DFT results

We ran r²SCAN+SOC on holes in the valence band of Cu2HgSiSeS3 [Cm] (remark: The undoped crystal's own electrons and holes change the coefficient by 10 μV/K or more up to 10¹⁸ per cm³ at 600 K and up to 10¹⁹ at 900 K, and the second set's often at heavier doping and lower temperature too. Those values, of which some even have their sign reversed, hang on the gap, and on giving electrons and holes the same relaxation time. r2SCAN usually makes a gap too narrow. HSE06 gives these bands a gap of 1.39 eV) and found that its Seebeck coefficient at 900 K (doping 1e+18 per cm³) is -168 μV/K, its Seebeck coefficient at 900 K (doping 1e+19 per cm³) is 364 μV/K, its Seebeck coefficient at 900 K (doping 1e+20 per cm³) is 399 μV/K and its Seebeck coefficient at 900 K (doping 1e+21 per cm³) is 213 μV/K.
We ran r²SCAN+rVV10 on rock-salt RbBr and found that its rms displacement along one axis at 0 K (Rb) is 0.057 Å and its rms displacement along one axis at 0 K (Br) is 0.058 Å.
We ran r2SCAN on La5O4F7 [C2] (remark: has imaginary modes; without LO-TO splitting) and found that its top optical phonon is 530 cm-1.
When NdNbO4 [C2/c] is calculated with r2SCAN, the highest polar longitudinal frequency is 837 cm-1.